Computed values

When orthorhombic Pbcn (No. 60) HfO2 with Ca on 3.12% of the cation sublattice, compensating vacancies on 1.56% of the O sublattice and uncompensated vacancies on another 3.12% of the O sublattice (stress-free, Hf31CaO61 SQS supercell, one configuration) is calculated with r²SCAN+rVV10, the volume per cation site is 36.16 Å3. When SiCN etching by aqueous HF2⁻ plus NH4⁺ (cluster Si(CH3)(OH)2-NHSiH3, Si-N bond broken) (explicit solvation by 3 extra waters, 1 molar etchant in preassociated form, associative channel) is calculated with r²SCAN-D4/SMD//B3LYP-D4 (remark: this method missed its lab check), the ΔG of the reactant complex vs. separated reactants (25 °C) is 18.8 kJ/mol, the free energy of the Si–F bond-forming transition state TS1 relative to the isolated reactants at 25 °C is 54.0 kJ/mol, the ΔG for forming the first intermediate, an adduct, from the separate reactants at 25 °C is 48.9 kJ/mol, the Gibbs free energy change from the isolated reactants to the second transition state (hydrogen transfer) at 25 °C is 47.5 kJ/mol, the Gibbs free energy of the second intermediate (adduct) relative to the separated reactants at 25 °C is 9.3 kJ/mol and the Gibbs free energy change from the separated reactants to the product complex at 25 °C is -34.7 kJ/mol. We ran HSE06+rVV10 on r²SCAN+rVV10 geometries on single Hf atom on unsupported 1H-phase MoTe2 monolayer with one substitutional O at an upper-face Te site (remark: the same calculation in r2SCAN+rVV10 missed its lab check; the atom pulls one of the sheet's from its place) and found that its binding energy at the most stable site, relative to the free atom (positive = bound) is 6.63 eV and its energy of the most strongly bound site measured from the adatom state on the pristine sheet is -4.42 eV. When an O atom (bonded to 3 Ga; 3.58 Å from the defect) at an O vacancy with one H 4.0 Å away (charge -1; as H on metal; the missing O was bonded to 2 In and 2 Zn; the metals nearest to the vacant site are In at 1.3 Å, In at 1.7 Å, In at 2.8 Å, Zn at 3.8 Å and Ga at 3.8 Å) in amorphous multicomponent oxide with In, Ga and Zn cations in a mole ratio of 3:1:2 is calculated with r2SCAN (remark: not checked against measurements; a learned potential made the glass; metals trap two of the electrons, and in HSE06 such forms are almost never as stable as charge +1; without the cell's charged background, about 0.2 eV higher per unit of positive charge; with the core hole its sign may differ), the O 1s binding energy shift without final-state effects, relative to the O average in the defect-free film is 0.79 eV and the ΔEB(O 1s, initial state) with respect to the same site in the defect-free cell is -0.03 eV. We ran RPBE//rev-vdW-DF2 on N2O adsorbed on Rh(111) precovered with 1.3 hfac per nm² (1.57 nm² cell, hfac: hexafluoroacetylacetonate) (remark: the same calculation in rev-vdW-DF2 missed its lab check on clean surfaces; the clean surface's cell may differ in width) and found that its weakening of adsorption relative to the clean surface (positive if weaker) is 0.24 eV. We ran LAK ΔSCF on r²SCAN geometries on a Ga atom (with a share of the trapped electrons; neighbours O at 1.85, 1.89 and 1.94 Å; nearest metal Ga at 2.42 Å; 1.59 Å from the defect) at an O vacancy holding one H (charge -1; as H on metal; the missing O was bonded to 2 Ga and 1 Zn; nearest metals Ga at 1.6 Å, Ga at 1.6 Å, Zn at 2.3 Å, Ga at 2.9 Å and Ga at 3.1 Å) in a-GaZnO (Ga:Zn = 5:1) (remark: not checked against measurements; a learned potential made the glass; metals trap two of the electrons; without the cell's charged background, about 0.2 eV higher per unit of positive charge) and found that its Ga 2p core-level binding energy shift relative to the Ga average in the defect-free film is -0.42 eV. When an O atom (bonded to 3 Ga; 2.98 Å from the defect) at an O vacancy (charge +2; the missing O was bonded to 2 Ga; nearest metals Ga at 2.7 Å, Ga at 2.7 Å, Ga at 2.9 Å, Ga at 2.9 Å and Ga at 3.4 Å) in amorphous In-Ga oxide (In:Ga = 1:5) is calculated with HSE06 on r²SCAN geometries (remark: such values missed their lab check; a learned potential made the glass; includes a lasting rearrangement of the glass), the ¹⁷O NMR quadrupolar coupling parameter C_Q is 5.94 MHz. We ran r²SCAN+rVV10 on one Ne atom in amorphous LaAlO3 (at one cell's lowest site, centred 2.54 Å from the nearest atom of the undisturbed glass, closest contact Ne to O 2.65 Å, at rest) (remark: a learned potential made the glass) and found that its highest harmonic frequency of the guest (host atoms fixed) is 200 cm⁻¹, its 2nd highest harmonic frequency from the guest-only partial Hessian is 140 cm⁻¹ and its 3rd highest harmonic vibrational wavenumber of the guest in the rigid glass is 130 cm⁻¹. When an O atom (bonded to 4 Zn; 3.87 Å from the defect) at an O vacancy with one H 2.3 Å away (charge -1; as H on metal; the missing O was bonded to 2 Ga and 1 Zn; the metals nearest to the vacant site are Ga at 1.6 Å, Ga at 1.8 Å, Zn at 2.5 Å, Zn at 2.9 Å and Zn at 3.3 Å) in a-GaZnO (Ga:Zn = 1:5) is calculated with r2SCAN (remark: not checked against measurements; a learned potential made the glass; metals trap two of the electrons, and in HSE06 such forms are almost never as stable as charge +1; without the cell's charged background, about 0.2 eV higher per unit of positive charge; with the core hole its sign may differ), the O 1s binding energy shift without final-state effects, relative to the O average in the defect-free film is 0.28 eV and the ΔEB(O 1s, initial state) with respect to the same site in the defect-free cell is -0.04 eV. When the Li(Mg)–Vac(Mg) center in magnesia (charge 0, spin 1/2, about C2v symmetry, nucleus: O with 5 Mg at 2.00 to 2.06 Å, 3.07 Å from the atom with the most spin, mean of 2 alike) is calculated with r²SCAN on HSE06 geometries (remark: in a test radical the isotropic part was over 25% off the all-electron value), the ¹⁷O Fermi contact term is -5.63 MHz and the ¹⁷O anisotropic HFCC A_aniso (A∥ = A_iso + 2A_aniso) is -4.73 MHz. We ran HSE06 on Ga vacancy (V_Ga) near the heterojunction of pseudomorphic Al0.5Ga0.5N with GaN(0001) (3.5 Å into the Al0.5Ga0.5N from interface 2, the N-face (000-1) of GaN against Al0.5Ga0.5N, site bonded to 4 N) (remark: one site in one model) and found that its net spin magnetic moment in charge state -2 is 1 Bohr magnetons, its shortest N–N internuclear distance across the vacancy with defect charge q = -2 is 3.51 Å and its largest atomic Hirshfeld spin population, on N, charge state -2 is 0.73 Bohr magnetons. When an O atom (bonded to 1 In and 2 Ga; to 1 In and 3 Ga without the defect; 2.04 Å from the defect) at an O vacancy (charge +2; the missing O was bonded to 2 In and 1 Ga; nearest metals Ga at 2.2 Å, In at 2.5 Å, Ga at 2.5 Å, In at 2.9 Å and In at 3.5 Å) in a-InGaO (In:Ga = 1:2) is calculated with LAK on r²SCAN geometries (remark: such values missed their lab check; a learned potential made the glass), the ¹⁷O NMR quadrupolar coupling parameter C_Q is 4.25 MHz. When wz-ZnO with a cation-site Ca concentration of 16.7% (stress-free, single Zn40Ca8O48 special quasirandom structure, collective polarization reversal through the hexagonal-BN-like intermediate) is calculated with r2SCAN (remark: the same calculation in r2SCAN+rVV10 missed its lab check; real films switch at far lower fields), the intrinsic coercive field from the maximum slope of the switching path, forward is 14.3 MV/cm and the intrinsic Ec from the steepest slope of the path (backward) is 15.1 MV/cm. When the reaction O(surface) + 2 HBr(g) → 2 Br(surface) + H2O(g) on initially bare m-HfO2(-111) after substitution of 6.9 O/nm² by 2 Br per O removed (surface unit cell of 1.31 nm²) is calculated with r²SCAN+rVV10 (remark: not checked against measurements; a rebuilt layer, which a real surface needn't reach), the mean differential reaction energy over the range from zero to this coverage is -0.70 eV and the mean ΔE_rxn from 5.3 nm⁻² up to this coverage is 0.22 eV. When an In atom (bonded to 6 O; 3.95 Å from the defect) at an O vacancy holding one H (charge +1; as H on metal; the missing O was bonded to 1 In, 1 Ga and 1 Zn; nearest metals Ga at 1.8 Å, In at 2.1 Å, Zn at 2.3 Å, Ga at 3.1 Å and In at 3.7 Å) in amorphous multicomponent oxide with In, Ga and Zn cations in a mole ratio of 3:2:1 is calculated with HSE06 on r²SCAN geometries (remark: such values missed their lab check, which had only other elements; a learned potential made the glass), the ¹¹⁵In NQCC (C_Q) is -218 MHz. We ran r²SCAN+rVV10 on an adsorbed Sn5 cluster on the basal plane of monolayer 1T-HfS2 (energetically best arrangement flat on the substrate) and found that its minimum intra-cluster Sn-Sn bond length is 2.98 Å, its distance to the nearest surface S atom is 2.52 Å, its overall charge state of the cluster from Bader charge analysis is 1.56 e, its net Hirshfeld spin moment of the cluster is 0.6 Bohr magnetons and its E_adh (vs. isolated cluster at its as-adsorbed geometry, positive if bound) is 2.19 eV. We ran r²SCAN ΔSCF on r²SCAN+rVV10 geometries on a Br atom (bonded to Hf; Br-Hf 2.56 Å; one of 2 alike) of intact adsorbed HfBr4 on amorphous SiO2 (OSiMe3: 2.1 nm⁻², OH: 2.1 nm⁻²) (surface concentration Γ = 0.69 nm⁻²) (remark: not checked against measurements; one small patch, and a learned potential made the glass; the surface is metastable, as it has a lower form) and found that its ΔBE(Br 3d5/2) vs. Br bonded to Hf in HfBr4(g) is -2.79 eV, its Br 3d5/2 BE shift, initial-state part (reference: Br bonded to Hf in gas-phase HfBr4) is -1.99 eV and its Br 3d5/2 BE shift due to final-state effects, referenced to Br bound to Hf in HfBr4 vapor is -0.80 eV. We ran TASK on r²SCAN geometries on germanium (space group Fd-3m) substitutionally doped with zinc to 6.8×10²⁰ atoms/cm³ (1.56 atomic percent) (periodic charge-neutral doping, pristine r2SCAN lattice constants, SOC not included, using the L-valley conduction band edge) (remark: not checked against measurements) and found that its energy shift on doping of the lowest component of the split conduction band minimum is 0.067 eV, its Bloch spectral weight of the lowest-lying level of the split CB edge is 74 %, its E(2nd-lowest split CBM level, doped) − E_CBM(undoped) is 0.287 eV and its spectral weight of the second-lowest level formed by splitting of the conduction band edge Ec is 15 %. We ran RPBE//r²SCAN+rVV10 on the etch step (*Ge)GeCl3 → *GeCl + GeCl2(g) (GeCl2 leaving) on Ge(111) with a monolayer of H (one on each outermost Ge atom) (1.25 nm² supercell) (remark: r2SCAN+rVV10 missed its lab check on desorption) and found that its ΔE_rxn (to separated products) is 0.18 eV and its desorption energy E_des of the volatile product is -0.06 eV. We ran optB86b-vdW on r²SCAN geometries on vacancy-assisted Sn migration in hafnium mononitride (Fm-3m, no. 225) (on the Hf sublattice, in a pair with one Hf vacancy) (remark: not checked against measurements) and found that its Eb(solute–vacancy), with Eb > 0 for attraction is 0.17 eV. When one Ne atom in amorphous HfAl2O5 (at one cell's lowest site, centred 2.23 Å from the nearest atom of the undisturbed glass, closest contact Ne to O 2.37 Å) is calculated with rev-vdW-DF2 on r²SCAN+rVV10 geometries (remark: not checked against measurements; a learned potential made the glass), the incorporation energy E_inc (free-gas reference, negative means bound) is 0.94 eV. We ran DLPNO-CCSD(T)/CBS//B3LYP-D4 plus ωB97M-V/SMD solvation with no outer waters and a literature proton hydration energy on the equilibrium [Ag(C3H2O4)(H2O)2]⁻ ⇌ [Ag(C3H2O4)(OH)]²⁻ + H2O + H⁺ in aqueous solution (ligand, in any protonation state: malonate) (remark: the same calculation in ωB97M-V/SMD missed its lab check; the method's mean absolute error on like measurements is 4.4 log units) and found that its ionisation constant pKa at 25 °C is 11.3. When Pt on W's site at the 1/2⟨111⟩ 71° mixed dislocation in W (Im-3m) (Burgers vector 1/2⟨111⟩, line along ⟨111⟩, glide plane (110), one defect per 8.2 Å of line) is calculated with RPBE on PBEsol geometries (remark: the same calculation in r2SCAN missed its lab check), the defect–dislocation binding energy, positive for attraction is 1.26 eV. When Cl on C's site next to Ga on Si's site in 4H-SiC (P63mc) (4H polytype, charge -1, spin 1/2, on the hexagonal site of C and the hexagonal site of Si, about C1 symmetry, nucleus: Si with 4 C at 1.89 Å and 1 Si at 2.63 Å, 2.63 Å from the atom with the most spin) is calculated with HSE06 (remark: rough, as it's sensitive to the k-mesh; the isotropic part lacks core polarization), the ²⁹Si a_iso is -20.7 MHz and the ²⁹Si dipolar hyperfine coupling T (A∥ = a_iso + 2T) is -1.50 MHz.